Computed values

Formula & Symmetry & System & Functional & Remark & Surface energy [J/m2] \\
\hline
MnAu2Ga & Fm-3m & (110) surface, 8.9 Å film & PET-OMat-S (machine-learned potential) & - & 0.74 \\
monoclinic Ta$_{4}$Ti$_{4}$W$_{3}$ & C2/m, no. 12 & (110) face, slab thickness = 13.4 Å & GGA-PBEsol & - & 2.74 \\
tetragonal Ir$_{2}$Pt & I4/mmm, no. 139 & (100) face, slab thickness = 9.6 Å & r2SCAN meta-GGA & - & 2.75 \\
monoclinic Ba$_{2}$Cu$_{2}$HfS$_{5}$ & C2/m, no. 12 & (010) face, slab thickness = 7.8 Å & r2SCAN meta-GGA & - & 0.53 \\
rhombohedral CaSn$_{6}$Sr & R-3m, no. 166 & (0001) face, slab thickness = 10.9 Å & PET-MAD-S 1.6 (machine-learned potential) & - & 0.39 \\
monoclinic MnV$_{10}$ & C2/m, no. 12 & (001) face, slab thickness = 9.7 Å & GGA-PBEsol & - & 3.00 \\
alpha-CTa$_{2}$ & P-3m1, no. 164 & (11-20) face, slab thickness = 4.6 Å & r2SCAN meta-GGA & - & 3.60 \\
tetragonal CoMn$_{3}$ & P4/mmm, no. 123 & (110) face, slab thickness = 3.9 Å & MEAM (force field) & - & 1.49 \\
orthorhombic AuPd$_{4}$W & Pmmm, no. 47 & (110) face, slab thickness = 9.1 Å & GGA-PBEsol & - & 1.76 \\
tetragonal AsNiZn & P4/nmm, no. 129 & (001) face, slab thickness = 11.0 Å & SevenNet-l3i5 (machine-learned potential) & - & 0.45 \\
Zr2C & R-3m & (11-20) surface, 6.6 Å film & r²SCAN+rVV10 & - & 2.77 \\
florenskyite (FePTi) & - & (001) face, slab thickness = 10.1 Å & GGA-PBEsol & - & 2.98 \\
monoclinic Mo$_{2}$V & C2/m, no. 12 & (001) face, slab thickness = 17.4 Å & DFT-LDA & doubtful: it includes the strain energy of another functional's geometry & 3.30 \\
hexagonal GaGeN$_{2}$Ti$_{4}$ & P-6m2, no. 187 & (11-20) face, slab thickness = 4.5 Å & r2SCAN meta-GGA & - & 2.08 \\
Rb2CrCl4 & I4/mmm & (100) surface, 7.4 Å film & r²SCAN+rVV10 & doubtful: it includes the strain energy of another functional's geometry & 0.31 \\
cubic Co$_{4}$GaSe$_{8}$ & F-43m, no. 216 & (001) face, slab thickness = 5.0 Å & HSEsol & doubtful: it includes the strain energy of another functional's geometry & 0.72 \\
trigonal FePdTe$_{2}$ & P-3m1, no. 164 & (11-20) face, slab thickness = 8.0 Å & PET-OMat-S (machine-learned potential) & - & 0.24 \\
orthorhombic Al$_{3}$HfNiRh$_{2}$Zr$_{2}$ & Amm2, no. 38 & (010) face, slab thickness = 18.2 Å & MACE-MPA-0 (machine-learned potential) & - & 1.83 \\
cubic AlMn$_{2}$W & Fm-3m, no. 225 & (110) face, slab thickness = 4.1 Å & GGA-PBEsol & - & 2.81 \\
Ta2MnRu & P4/mmm & (110) surface, 6.5 Å film & MACE-MPA-0 (machine-learned potential) & - & 2.20 \\
monoclinic Sc$_{2}$Se$_{3}$ & P2$_{1}$/m, no. 11 & (010) face, slab thickness = 7.6 Å & mBEEF & doubtful: it includes the strain energy of another functional's geometry & 0.61 \\
hexagonal GeN$_{2}$SiV$_{4}$ & P-6m2, no. 187 & (11-20) face, slab thickness = 5.9 Å & GGA-PBEsol & - & 2.25 \\
orthorhombic LaPd$_{2}$RhSn$_{3}$Y$_{2}$ & Amm2, no. 38 & (010) face, slab thickness = 19.4 Å & PET-OMat-S (machine-learned potential) & - & 1.07 \\
L12 FePd$_{3}$ & - & (311) face, slab thickness = 3.5 Å & HSE03 & doubtful: it includes the strain energy of another functional's geometry & 1.63 \\
hexagonal BaGaPd$_{2}$ & P6$_{3}$/mmc, no. 194 & (10-10) face, slab thickness = 11.4 Å & r²SCAN+SOC & - & 1.12 \\
rhombohedral Ba$_{4}$SSe$_{3}$ & R-3m, no. 166 & (11-20) face, slab thickness = 4.6 Å & GGA-PBEsol & - & 0.54 \\
tetragonal Ba$_{2}$FInO$_{3}$ & P4/nmm, no. 129 & (100) face, slab thickness = 4.2 Å & HSE06 hybrid DFT & - & 0.65 \\
Sc2Au3In & P-3m1 & (10-10) surface, 12.3 Å film & r²SCAN+SOC & doubtful: it includes the strain energy of another functional's geometry & 1.20 \\
Sr5Mg4Zn & P4/mmm & (101) surface, 11.9 Å film & HSE06 hybrid DFT & doubtful: it includes the strain energy of another functional's geometry & 0.58 \\
tetragonal GaReSi & P4/nmm, no. 129 & (110) face, slab thickness = 9.0 Å & vdW-DF-C09 & doubtful: it includes the strain energy of another functional's geometry & 2.48 \\
trigonal AgPt$_{8}$ & P-31m, no. 162 & (0001) face, slab thickness = 6.8 Å & GGA-PBEsol & - & 1.83 \\
hexagonal MgTlY & P-62m, no. 189 & (10-10) face, slab thickness = 6.5 Å & vdW-DF-C09 & doubtful: it includes the strain energy of another functional's geometry & 1.46 \\